Simulation summary

U3Pt4 (space group R-3)
functional: r2SCAN
C11: 146 GPa
C12: 106 GPa
C13: 108 GPa
C33: 172 GPa
C44: 28.2 GPa
C14: 1.3 GPa

PtCa2BaO5 (space group Immm, No. 71)
functional: r2SCAN
C11: 331 GPa
C12: 34.6 GPa
C13: 64.6 GPa
C22: 237 GPa
C23: 81.7 GPa
C33: 248 GPa

stannite-type CZGS
functional: r2SCAN
C11: 114 GPa
C12: 69.1 GPa
C13: 67.8 GPa
C33: 114 GPa
C44: 51.4 GPa
C66: 51.5 GPa

Pt4PdLa (space group P-6m2, No. 187)
functional: r2SCAN
C11: 278 GPa
C12: 143 GPa
C13: 125 GPa
C33: 326 GPa
C44: 69.6 GPa

Ni2YLa (space group Amm2, No. 38)
functional: r2SCAN
C44: 22.8 GPa
C55: 33.3 GPa
C66: 20.0 GPa

Ru3FeV4 (space group Pmmm, No. 47)
functional: r2SCAN
C11: 363 GPa
C12: 168 GPa
C13: 173 GPa
C22: 339 GPa
C23: 158 GPa
C33: 339 GPa

MgSrBaAs2 (space group Cmc2_1, No. 36)
functional: r2SCAN+rVV10
C11: 91.7 GPa
C12: 30.0 GPa
C13: 24.6 GPa
C22: 74.6 GPa
C23: 28.9 GPa
C33: 51.2 GPa

Al2AuMg8 (space group Immm, No. 71)
functional: r2SCAN
C11: 92.8 GPa
C12: 42.5 GPa
C13: 17.9 GPa
C22: 74.5 GPa
C23: 47.2 GPa
C33: 75.6 GPa